Computed values

PF(ads) on RuAl(110) with Al/Ru termination by rev-vdW-DF2 => shortest bond from adsorbate P to surface Ru 2.22 Å, shortest bond from adsorbate P to surface Al 2.74 Å, F-P bond length within the adsorbate 1.64 Å